Q: What does HSE06+D3(BJ) give for Hf3SSeTe4 [P3m1, No. 156] (remark: doubtful: it includes the strain energy of another functional's geometry)?
A: The E_form is -1.2 eV/atom.

Q: What does PET-OMAD-S (machine-learned potential) give for BaAg2TlSe4 [I-42m, No. 121]?
A: The cell volume per atom is 27 Å^3/atom.

Q: What does PBEsol give for Zr3Pd [Pm-3n, No. 223]?
A: The electronic density of states near the Fermi level (within about 0.2 eV) is 1.227 states/eV per atom, the Hill shear modulus is 29.32 GPa, the Hill-averaged Young's modulus is 81.61 GPa, the elastic stiffness coefficient c11 is 207.1 GPa, the elastic stiffness coefficient c12 is 84.41 GPa and the elastic stiffness coefficient c44 is 17.00 GPa.

Q: What does HSE06 give for Na2ZnSnSe4 [I-42m, No. 121] (at p = 4 GPa)?
A: The theoretical E_g (direct) is 2.706 eV and the direction-averaged hole mass m_h (harmonic mean) is 0.549 mₑ.

Task: estimate the HSE06+D3 result for C8H8OSe2 [P-1].
Answer: lattice parameter a 7.011 Å, lattice parameter b 8.051 Å, c-axis lattice parameter 8.209 Å, ρ 2.183 g cm⁻³, nearest-neighbor distance averaged over all atoms 1.226 Å and shortest C–neighbor distance in the first coordination shell 1.086 Å

Q: What does MS-B86bl give for MgRh5P [P4/mmm, No. 123]?
A: The cell volume per atom is 14 Å^3/atom.

Task: estimate the rev-vdW-DF2 result for GeIn4STe6 [P-3m1, No. 164] (ε_biax = -3% in the (0001) plane, all other strains zero).
Answer: electronic density of states near the Fermi level (within about 0.4 eV) 0.408 states/eV per atom, strain-induced change in total energy 16.93 meV/atom and mean biaxial stress (tension positive) -3.069 GPa

Task: estimate the WC result for LiCu2F4 [Fd-3m, No. 227].
Answer: magnetization M 0.1 μB per atom

Q: What does PBEsol give for Ba2SnIn [Cm, No. 8] (-3% axial strain in the [100] direction) (remark: doubtful: it relaxed to a cell whose proportions differ from the given one's by over 8%)?
A: The electronic density of states near the Fermi level (within about 0.2 eV) is 0.748 states/eV per atom, the Fermi-surface average of v_F is 3.331 10⁵ m/s, the strain-induced change in total energy is 4.335 meV/atom and the tension-positive uniaxial stress is -0.995 GPa.

Task: estimate the PBEsol result for Pt3Ni4 [Immm] (no spin).
Answer: electronic density of states near the Fermi level (within about 0.4 eV) 1.886 states/eV per atom and ΔE relative to the ferromagnetic (FM) start 29.99 meV per Ni atom

Task: estimate the M05-2X result for ordered In0.75Al0.25P0.75As0.25 [P3m1, No. 156].
Answer: theoretical E_g (direct) 3.431 eV

Q: What does r2SCAN give for CsCl-type FeSi (-1.5% axial strain in the [001] direction)?
A: The electronic density of states near the Fermi level (within about 0.2 eV) is 0.258 states/eV per atom, the strain-induced change in total energy is 3.336 meV/atom and the tension-positive uniaxial stress is -7.078 GPa.